First-principles data

With r2SCAN+rVV10//rev-vdW-DF2, we obtain for atomic Cl adlayer on Al-terminated Al₃Ti(110) (A = 1.4 nm²) (remark: not checked against measurements; lies above a mixture of thinner and denser layers in rev-vdW-DF2) an average formation energy per adsorbate at a coverage of 5.7 nm⁻², relative to gas-phase Cl₂ of -2.37 eV. With HSE06-D3(BJ) on r2SCAN+rVV10 geometries, we obtain for a single He atom on freestanding pristine hexagonal 2L-SiO₂ (remark: r2SCAN+rVV10 missed its lab check on the few such cases measured) an Ead at the equilibrium physisorption distance (negative means bound) of -0.026 eV and a potential energy at the intrapore minimum (free-gas limit taken as zero) of -0.025 eV.